With PBEsol ΔSCF on r2SCAN+rVV10 geometries, we obtain for a surface Ge atom (bonded to 2 Si and Ge, and to S of the adsorbate; 0.5 Å below the adsorbate-free surface's top heavy atom) beside reacted SF6 (split into F3S (on Ge), F (on Ge) and 2 × F (on Si)) on clean, dimerized Si₀.₅Ge₀.₅(100) with p(2x2) dimer buckling (coverage 0.82 per nm²) (remark: its lab check passed, but had no case like this; one random arrangement of the alloy; a 3p hole stands in for the 3d one; other products may be lower) a core-level Ge 3d5/2 binding energy (from the vacuum level of the adsorbate-free surface, calibrated to one measured line) of 34.38 eV and a core-level Ge 3d5/2 binding-energy shift (relative to the substrate's own line) of 0.45 eV.
With HSE06 ΔSCF on r2SCAN+rVV10 geometries, we obtain for a surface Ge atom (bonded to 3 Ge, and to C of the adsorbate; 0.4 Å below the adsorbate-free surface's top heavy atom; one of 2 alike) beside the adsorbed product of the step InMe2* → InMe* + Me* (earlier: InMe3 dissociates at its bond to Me) on p(2×2) asymmetric-dimer reconstruction of clean Ge(100) (coverage 0.78 per nm²) (remark: its lab check passed, but had no case like this; a 3p hole stands in for the 3d one; the product may have lower forms) a core-level Ge 3d5/2 binding energy (from the vacuum level of the adsorbate-free surface, calibrated to one measured line) of 33.82 eV and a core-level Ge 3d5/2 binding-energy shift (relative to the substrate's own line) of 0.00 eV.